With transition-state theory on HSE06-D3(BJ)//r2SCAN+rVV10, we obtain for PH3 adsorbed on methylated amorphous SiO2 (a model of SiOCH), with 2.8 Si-CH3 and 1.4 OH per nm² (1.45 nm² cell, gas at 10 Pa) (remark: not checked against measurements; one patch of a glass that a learned potential made; the slab may have a lower form) a log10 of the equilibrium fractional coverage by the intact molecule, ignoring reactions (250 °C) of -6.1.

With r2SCAN+rVV10, we obtain for single Pt atom on freestanding 1T-ZrS₂ monolayer with two S vacancies at nearest sites on opposite faces (where it lands) a Bader charge of Pt of -0.97 e, a Hirshfeld moment of Pt of 0.00 μB, a net spin moment of 0 μB and a shortest Pt-Zr distance of 2.63 Å.

Calculations on a Ga atom (neighbours O at 1.85, 1.88 and 1.90 Å; nearest metal Ga at 3.14 Å; 1.73 Å from the defect) with the most spin in its sphere at an O vacancy (charge +1; the missing O was bonded to 2 Ga and 1 Zn; nearest metals Ga at 1.7 Å, Ga at 2.2 Å, Ga at 3.1 Å, Zn at 3.3 Å and Zn at 3.4 Å) in a-InGaZnO (In:Ga:Zn = 1:1:2) with LAK on r2SCAN geometries (remark: not checked against measurements; a learned potential made the glass; the isotropic part lacks core polarization; this form is never the stable one in HSE06) yield an isotropic ⁶⁹Ga hyperfine coupling of 1487 MHz, a principal ⁶⁹Ga hyperfine value (smallest in size) of 1433 MHz, a principal ⁶⁹Ga hyperfine value (middle in size) of 1435 MHz and a principal ⁶⁹Ga hyperfine value (largest in size) of 1595 MHz.

With HSE06-D3(BJ)//r2SCAN+rVV10 with a ωB97M-V cluster correction, we obtain for the etch step (*Si)(*SiH)2SiF + HF(g) + HF(g) → (*Si)(*SiH)SiF2 + *SiH2 + HF(g) (HF breaking the Si-Si chain bond, with a second HF as the proton's relay) on Si(110) surface with each topmost Si atom bonded to one H atom (1.25 nm² cell) (remark: not checked against measurements) a co-adsorption energy of both molecules before reaction (negative if bound) of -0.64 eV, a reaction energy (from the separated reactants to the separated products) of -0.44 eV, a reaction energy (from the separated reactants to the adsorbed products, before desorption) of -0.67 eV and a desorption energy of the gaseous product of 0.23 eV.

Calculations on the gas-phase dissociative ionization e⁻ + AlCl(OH) → Al(OH)⁺ + Cl + 2 e⁻ with ωB97M-V//ωB97X-D3(BJ) (remark: not checked against measurements) yield a thermochemical threshold energy at 0 K of 11.90 eV.

Calculations on the gas-phase ion-pair formation e⁻ + PhNHMe → C6H6N⁺ (SMILES [NH]c1ccccc1) + CH3⁻ + e⁻ (parent molecule: N-methylaniline) with CCSD(T)//ωB97X-D3(BJ) (remark: not checked against measurements) yield a thermochemical threshold energy at 0 K of 10.97 eV.

Calculations on incoming B atom adsorbed on Mo(110) with 10.7 F per nm² already on the surface (1.12 nm² cell) with optB88-vdW//rev-vdW-DF2 (remark: the same calculation in rev-vdW-DF2 missed its lab check on clean surfaces; the layer has a lower arrangement that the search missed) yield a formation energy (against BH3(g) and H2(g)) of -0.48 eV and a change in adsorption energy from the clean surface (positive if weaker) of 0.36 eV.

Calculations on Na on Ga's site in wurtzite GaN in P63mc (charge 0, spin 1, about Cs symmetry, nucleus: Na with 4 N at 2.18 to 2.25 Å, part of the defect, 2.25 Å from the atom with the most spin) with HSE06 hybrid DFT yield a quadrupole coupling eQVzz/h of ²³Na of -5.65 MHz, a field-gradient asymmetry η of 0.60, a net spin on the atom (in its Voronoi cell) of 0.051 electrons, a net s spin on the atom (in its PAW sphere) of -0.002 electrons and a net p spin on the atom (in its PAW sphere) of 0.018 electrons.

Calculations on an O atom (of a hydroxyl; neighbours Ga at 2.06 Å (which has 5 O), Zn at 2.09 Å (5 O), Zn at 2.10 Å (4 O); H at 0.992 Å; 0.99 Å from the defect) at interstitial H (charge -1; as a hydroxyl; nearest metals Zn at 2.5 Å, Ga at 2.5 Å, In at 2.8 Å, Zn at 2.8 Å and In at 3.0 Å) in amorphous In-Ga-Zn oxide (In:Ga:Zn = 2:2:1) with r2SCAN meta-GGA (remark: not checked against measurements; a learned potential made the glass; metals trap two of the electrons, and in HSE06 such forms are almost never as stable as charge +1; without the cell's charged background, about 0.2 eV higher per unit of positive charge; with the core hole its sign may differ) yield an initial-state O 1s binding-energy shift (relative to its element's mean in the defect-free film) of 0.62 eV and an initial-state O 1s binding-energy shift (relative to the same atom without the defect) of 0.33 eV.

Calculations on the gas-phase dissociation HfEtCl2 → HfEtCl + Cl with ωB97M-V//ωB97X-D3(BJ) (remark: not checked against measurements; the spin-orbit correction may lower a closed shell slightly too much) yield a bond dissociation energy at 0 K of 5.14 eV.

Calculations on the gas-phase dissociative ionization e⁻ + Ga(OAc) → Ga⁺ + OAc + 2 e⁻ with PBE0-D3(BJ)//ωB97X-D3(BJ) (remark: not checked against measurements) yield a thermochemical threshold energy at 0 K of 10.55 eV.

With HSE06 on r2SCAN geometries, we obtain for a Ga atom (bonded to 6 O; to 5 O without the defect; 2.60 Å from the defect) at interstitial H (charge -1; as a hydroxyl; nearest metals Zn at 2.2 Å, Ga at 2.2 Å, Ga at 2.6 Å, Zn at 2.8 Å and In at 3.1 Å) in amorphous-phase InGaZnO₄ (remark: such values missed their lab check; a learned potential made the glass; metals trap two of the electrons, and in HSE06 such forms are almost never as stable as charge +1; includes a lasting rearrangement of the glass; the sign means little, as η is near 1) a quadrupole coupling C_Q of ⁷¹Ga of 14.0 MHz.

With r2SCAN+rVV10 on rescaled r2SCAN geometries, we obtain for a fluorine interstitial (Fᵢ) in tantalum heminitride (Ta₂N) in P-31m (most stable site, F next to 4 Ta and 3 N, F taken from F2 gas) (remark: not checked against measurements) a solution energy (without zero-point energy) of -0.53 eV and a solution energy (with zero-point energy from r2SCAN) of -0.47 eV.

With HSE06 ΔSCF on r2SCAN+rVV10 geometries, we obtain for a Br atom (bonded to H, and to Si of the surface) of intact adsorbed HBr on clean β-Si₃N₄(0001) surface (coverage 0.67 per nm²) (remark: its lab check passed, but had no case like this; the surface is metastable, as it has a lower form; at best metastable, as a reacted form is lower) a core-level Br 3d5/2 binding energy (from the vacuum level of the adsorbate-free surface, calibrated to one measured line) of 77.50 eV.

Calculations on a boron interstitial (Bᵢ) in hafnium orthosilicate (HfSiO₄) in I4₁/amd (in the lowest form on its migration path) with DFT (PBEsol) (remark: a rival form or path lies close; not checked against measurements) yield a relaxation volume (charge -1, Fermi level at the valence band top) of 12.0 Å³ and a relaxation volume (charge -1, Fermi level at the conduction band bottom) of 8.4 Å³.

With PBEsol + Boltzmann transport with a constant relaxation time, we obtain for Al₂C₃Ti₅ MAX phase (r2SCAN structure) (remark: the same calculation in r2SCAN missed its lab check on Hall coefficients for a constant mean free path; so anisotropic that a polycrystal's value can lie far from the mean) an ordinary weak-field Hall coefficient at 295 K (negative if electron-like) (field along a) of -2.68 ×10⁻¹⁰ m³/C, an ordinary weak-field Hall coefficient at 295 K (negative if electron-like) (field along c) of 2.15 ×10⁻¹⁰ m³/C and an ordinary weak-field Hall coefficient at 295 K (negative if electron-like) (averaged over directions) of -1.07 ×10⁻¹⁰ m³/C.

Calculations on the gas-phase dissociation SnMeI2 → SnMeI + I with B2GP-PLYP-D3(BJ)//ωB97X-D3(BJ) (remark: not checked against measurements) yield a bond dissociation energy at 0 K of 1.45 eV.

Calculations on an O atom (bonded to 1 In and 2 Ga at 1.85 to 2.13 Å) in a-InGaZnO (In:Ga:Zn = 4:1:1) (defect-free, quenched sample 1) with r2SCAN meta-GGA (remark: such values missed their lab check; a learned potential made the glass) yield a quadrupole coupling C_Q of ¹⁷O of 5.34 MHz and a field-gradient asymmetry η of 0.45.

With RPBE on rescaled rev-vdW-DF2 geometries, we obtain for a single O-for-Co substitution 0.1 Å under the mixed Co–Si termination of CoSi(100) (O relaxes off the site) (remark: the same calculation in rev-vdW-DF2 missed its lab check on pure metals; the clean slab may be magnetic) a substitution energy (O taken from gaseous H2O minus H2, Co returned to ferromagnetic solid Co) of 0.23 eV.

Calculations on the H₃PO₄-assisted aqueous reaction Si(NHSiH₃)(OSiH₃)(OH)-NHSiH₃ + H2O (Si–N cleavage, Si oxynitride cluster model) (3 further explicit waters, etchant at 1 mol/L, associative path) with r2SCAN-D4/SMD//B3LYP-D4 (remark: this method missed its lab check) yield a Gibbs energy of the reactant complex relative to the separated reactants (25 °C) of 21.4 kJ/mol, a Gibbs energy of the first transition state relative to the separated reactants (Si-O forms, 25 °C) of 47.9 kJ/mol, a Gibbs energy of the first intermediate relative to the separated reactants (adduct, 25 °C) of 30.9 kJ/mol, a Gibbs energy of the second intermediate relative to the separated reactants (adduct, 25 °C) of 22.2 kJ/mol, a Gibbs energy of the third transition state relative to the separated reactants (Si-N breaks, 25 °C) of 31.1 kJ/mol and a Gibbs energy of the product complex relative to the separated reactants (25 °C) of -36.2 kJ/mol.

With r2SCAN+rVV10//rev-vdW-DF2, we obtain for the reaction Co(iPr-dad)* → Co(CH3CH(CH3)NCHCNCH(CH3)CH3)* + H* on Si-terminated CoSi2(111) (iPr-dad: 1,4-diisopropyl-1,4-diazabutadiene) (remark: the same calculation in rev-vdW-DF2 missed its lab check; the barrier may be too low, as DFT didn't follow the whole path) an activation barrier from the adsorbed reactant of 0.89 eV.

Calculations on In₂IrLi in Fm-3m with r2SCAN + Boltzmann transport (remark: this method missed its lab check) yield an electron mean free path at 295 K, as ρλ over the phonon-limited resistivity of 10.9 nm and a current-weighted electron mean free path at 295 K of 11.9 nm.

Calculations on Ti_3 on TiN(111) whose next N layer is fully replaced by O (lowest flat-lying form) with r2SCAN+rVV10 (remark: its magnetic state differs between methods; an idealized termination) yield a shortest Ti-Ti distance within the cluster of 2.79 Å, a shortest distance to a surface O atom of 2.01 Å, a net Hirshfeld spin moment on the cluster of 4.5 μB and an adhesion energy against the free cluster frozen in this shape (positive if bound) of 10.85 eV.

Calculations on a surface Ni atom (bonded to 4 Si, and to C and Al of the adsorbate; 0.2 Å above the adsorbate-free surface's top heavy atom) beside reacted AlEt3 (split into C4H10Al (on Ni) and C2H5 (on Si)) on bare Pnma-NiSi(010) (shortest cell edge along b) (coverage 0.89 per nm²) with r2SCAN ΔSCF on r2SCAN+rVV10 geometries (remark: its lab check passed, but had no case like this; the thin slab distorts; the surface is metastable, as it has a lower form; other products may be lower) yield a core-level Ni 2p3/2 binding-energy shift (relative to the substrate's own line) of -0.52 eV, an initial-state part of the Ni 2p3/2 shift (relative to the substrate's own line) of -0.50 eV and a final-state (screening) part of the Ni 2p3/2 shift (relative to the substrate's own line) of -0.02 eV.